DFT results

PbAg₂Br₄ (space group C2/m, No. 12) | MACE-MPA-0 (machine-learned potential) | heat of formation -0.74 eV per atom